Simulation summary

HgMg3Se2Te2 (R3m) by TM -> electron effective mass m* 0.12 mₑ
InYOSe2 (P4/nmm) by mTASK -> electron effective mass m* 2.10 mₑ
Zn2HgSe3 (C2) by r2SCAN -> electron effective mass m* 0.16 mₑ
Sn2HfS6 (R-3) by mTASK -> electron effective mass m* 0.52 mₑ
ZnHgCdBeS4 (Pm) by PBEsol -> electron effective mass m* 0.16 mₑ
Ga5P3Se3 (Pmm2) by LDA -> electron effective mass m* 0.20 mₑ
ZnHg2CaS4 (P3m1) by PBEsol -> electron effective mass m* 0.08 mₑ
In4S4TeSe (Imm2) by r²SCAN+D3(BJ) -> electron effective mass m* 0.26 mₑ
SrCaICl3 (R3m) by LDA -> electron effective mass m* 0.37 mₑ
Ir4As4TeSe3 (R3) by LDA (remark: doubtful) -> electron effective mass m* 0.91 mₑ
Zn2CdMg3Se6 (P1) by r²SCAN+rVV10 -> electron effective mass m* 0.17 mₑ
BiLaRb2Te4 (P2/m) by r2SCAN (remark: doubtful) -> electron effective mass m* 0.29 mₑ
SrPbLaTaO6 (Cm) by mBJ (remark: doubtful) -> electron effective mass m* 1.79 mₑ
K2GaH5 (P4/mmm) by r2SCAN -> electron effective mass m* 0.41 mₑ
Sb2Te5 (Fdd2) by r2SCAN -> electron effective mass m* 0.50 mₑ
InBiSe3 (P21/m) by PBEsol -> electron effective mass m* 0.12 mₑ
Ba2AuP (Fm-3m) by PBEsol -> electron effective mass m* 0.13 mₑ
Zn3Hg2MgS6 (Cm) by r2SCAN -> electron effective mass m* 0.17 mₑ
Zn2CaPBr3 (Pm) by r²SCAN+rVV10 -> electron effective mass m* 0.22 mₑ
CaGa2Se4 (calcium selenogallate) (I422) by optB88-vdW -> electron effective mass m* 0.31 mₑ
TlMgLiO3 (Imm2) by r2SCAN -> electron effective mass m* 0.27 mₑ
Hg2Ag2P2Se5S3 (P1) by r2SCAN -> electron effective mass m* 0.22 mₑ
Y2ZnGeO6 (R-3) by r²SCAN+rVV10 -> electron effective mass m* 0.51 mₑ
LiH3SO (C2/m) by rVV10 -> electron effective mass m* 0.49 mₑ